Li2Ti2Pt2AlGa (space group P4mm)
functional: TM
remark: doubtful: it includes the strain energy of another functional's geometry
energy of mixing from LiTiPtGa and LiTiPtAl in the P4/nmm structure: 1.808 meV/atom